Compound; Space group; System; Theory; Remark; Result
bilayer of α-In₂Se₃-type In₂Te₃, top layer fourfold side down and bottom layer fourfold side up, sliding from AcBbA BcCaB to AcBbA CaAbC stacking; -; stacking sequence read from the bottom up, capital letters denote anions; LDA; "not checked against measurements; a layer's own planes slip at some shifts, so it may keep its form only by symmetry; the LDA lacks long-range dispersion"; Eb 11.12 meV/Å^2
Rh(EtCp)(cod) adsorbed on Rh(100); -; cod: 1,5-cyclooctadiene; detailed balance with unit sticking on optB88-vdW//rev-vdW-DF2; "the same calculation in rev-vdW-DF2 missed its lab check on binding energies; an adsorbed state has a lower form, perhaps behind a barrier"; "lg(k_des/s⁻¹) at T = 200 °C -3.6; lg(k_des/s⁻¹) at T = 300 °C 0.1; lg(k_des/s⁻¹) at T = 400 °C 2.7"
bare Cu2O(111); -; "surface Cu atom (bonded to 2 O, and to C and Mo of the adsorbate; 0.8 Å below the adsorbate-free surface's top heavy atom) beside intact adsorbed Mo(CO)6, coverage 0.81 per nm²"; r²SCAN on r²SCAN+rVV10 geometries; "another termination may be more stable; the surface is metastable, as it has a lower form; partly dissociated, with a bond stretched by over 18%; includes a rearrangement of the slab; a bond of the surface opens"; "Bader atomic charge q(Cu) in the electronic ground state 0.51 e; Bader charge on Cu in the core-hole state, including the charge of the hole 1.01 e"
interstitial O in amorphous In-Ga-Zn oxide (In:Ga:Zn = 2:3:1); -; mean over sites; r2SCAN; "a learned potential made the glass; not checked against measurements; it may sooner change its charge at most sites; a lower hop is often missed"; lowest single-hop barrier (charge 0, the O-O bond passes to another pair of O) 1.07 eV
amorphous ternary oxide containing indium and gallium in a mole ratio of 1 to 2; -; "Ga atom (bonded to 5 O; 3.41 Å from the defect) at interstitial H (charge -1; as H on metal; nearest metals Ga at 1.7 Å, In at 1.9 Å, In at 2.4 Å, Ga at 2.9 Å and Ga at 3.4 Å)"; r2SCAN; "not checked against measurements; a learned potential made the glass; usually not the lowest form at this charge; without the cell's charged background, about 0.2 eV higher per unit of positive charge; with the core hole its sign may differ"; "initial-state ΔBE(Ga 1s) vs. the Ga mean in the defect-free film -0.38 eV; Ga 1s binding energy shift in the initial-state approximation, relative to the same atom without the defect -0.05 eV"
anatase titania; -; manganese substituting for titanium (MnTi), charge 0, spin 3/2, about D2d symmetry, nucleus: Mn with 6 O at 1.89 to 1.90 Å, part of the defect and with the most spin; r²SCAN on HSE06 geometries; -; Voronoi atomic spin population ρ 2.782 electrons
Co(iPr-dad)2 adsorbed on Co/Si-terminated CoSi(100) precovered with 0.6 iPr-dad per nm²; -; 1.56 nm² cell, iPr-dad: 1,4-diisopropyl-1,4-diazabutadiene; rev-vdW-DF2; -; "net adsorbate charge (Bader partitioning of the electron density) -0.02 e; adsorption-induced work function change -0.41 eV; ω_max of the adsorbate (harmonic) 3097 cm^-1"
GaN(10-10) (clean surface); -; Si atom (bonded to 3 C and Cl) of intact adsorbed SiMe3Cl, θ = 1.01 nm⁻²; HSE06 ΔSCF on r²SCAN+rVV10 geometries; "its lab check passed, but had no case like this; at best metastable, as a reacted form is lower"; Si 2p3/2 binding energy (referenced to the vacuum level of the adsorbate-free surface, calibrated to one measured line) 106.85 eV
cubic TiN (titanium mononitride); Fm-3m; interstitial osmium (Osᵢ); r2SCAN; -; "QTAIM atomic charge q(Os) 0.20 e; magnetic moment on the Os atom 0 μ_B; trace of the relaxation volume tensor 25.7 Å³; d_min(Os-N) 1.95 Å; d_min(Os-Ti) 2.13 Å"
a-Si₂N₂O with coverages of 1.7 nm⁻² for NH₂, 3.4 nm⁻² for OH and 3.4 nm⁻² for NH; -; etch step (*N)(*O)2Si(NH2) + HF(g) + NH3(g) → (*O)2SiF(NH2) + *NH + NH3(g) (HF breaking the Si-N back bond, with NH3 as the proton's relay), attack on the 1.72 Å bond of the Si with pre-reaction bonds to O (1.63, 1.64 Å) and N (1.71, 1.72 Å), in a cell of 1.18 nm²; HSE06-D3(BJ)//r²SCAN+rVV10; "r2SCAN+rVV10 missed its lab check on barriers; a higher saddle may lie on the way; a proton is already shared or passed in the adsorbed state; its edge-sharing tetrahedra may be unusually reactive; one patch of a glass that a learned potential made; one site of one small amorphous model; other bonds change too; the surface is metastable, as it has a lower form"; Ea (from the adsorbed state) 1.40 eV
h-boron nitride; P6₃/mmc; carbon-carbon pair (CN–CN), at the measured lattice, charge +1, spin 1/2, about C2v symmetry, nucleus: B with 2 N at 1.42 to 1.43 Å and 1 C at 1.52 Å, 1.52 Å from the atom with the most spin, mean of 2 alike; DD-PBE0 on HSE06 geometries; -; "isotropic ¹¹B hyperfine coupling constant -8.03 MHz; axial part b of the boron-11 hyperfine tensor (where A∥ = a + 2b) -0.97 MHz; ¹¹B nuclear quadrupole coupling eQV_zz/h 4.09 MHz; Voronoi atomic spin population ρ 0.015 electrons"
pre-abstraction complex for Nb(CH₃O)₅ + O → Nb(CH₃O)₄(HCHO) + OH (gas phase); -; triplet state; ωB97M-V//ωB97X-D3(BJ); not checked against measurements; enthalpy change from the free reactants at 298 K -58.8 kJ/mol
layered hexagonal (held flat) AlN with Zn on 16.7% of the cation sites and Si on 16.7% of the cation sites; -; clamped to the wurtzite phase's (0001) plane at +3% biaxial strain, one quasi-random Al32Zn8Si8N48 cell; r2SCAN; not checked against measurements; energy referenced to the wurtzite film 328.3 meV per formula unit
amorphous InGaZnO_x (In/Ga/Zn molar ratio 5/1/6); -; "In atom (with a share of the trapped electrons; neighbours O at 2.08, 2.16 and 2.19 Å; H at 2.24 Å; nearest metal Zn at 2.56 Å; 1.97 Å from the defect) at an O vacancy with one H 3.7 Å away (charge -1; as H on metal; the missing O was bonded to 2 In and 2 Zn; the metals nearest to the vacant site are Zn at 1.8 Å, In at 2.0 Å, Zn at 2.3 Å, In at 2.7 Å and In at 3.4 Å)"; r2SCAN; "not checked against measurements; a learned potential made the glass; it may ionize in a larger cell; metals trap two of the electrons, and in HSE06 such forms are almost never as stable as charge +1; without the cell's charged background, about 0.2 eV higher per unit of positive charge; with the core hole its sign may differ"; "initial-state ΔBE(In 1s) vs. the In mean in the defect-free film -0.01 eV; In 1s binding energy shift in the initial-state approximation, relative to the same atom without the defect -0.31 eV"
HfZrO₄ (HZO); Pc; yttrium-lanthanum pair (YZr–LaHf), polar orthorhombic phase, Hf and Zr in alternate (001) planes, charge -1, spin 1/2, about C1 symmetry, nucleus: Zr with 7 O at 2.04 to 2.22 Å, 3.19 Å from the atom with the most spin; DD-PBE0 on HSE06 geometries; "this charge is never the stable one; the defect's images may have set the spin's place; the isotropic part lacks core polarization"; axial hyperfine parameter b of ⁹¹Zr (defined by A∥ = a + 2b) -0.34 MHz
non-crystalline Al₂O₃ layer over a non-crystalline In₃GaZn₂O₈ underlayer; -; "O atom (bonded to 3 Al at 1.82 to 1.87 Å; 2.0 Å from the defect's centre; 1.3 Å into the amorphous Al2O3 from the interface) at an O vacancy (charge +2; 0.6 Å into the amorphous In3GaZn2O8 from the interface) in a stack"; r²SCAN ΔSCF on HSE06 geometries; "atoms' shifts narrowly missed their lab check; one small model of the interface; includes a wider rearrangement of the stack; atoms move off their sites"; O 1s XPS peak shift toward higher binding energy from the average position inside the amorphous Al₂O₃ before the defect is introduced 1.24 eV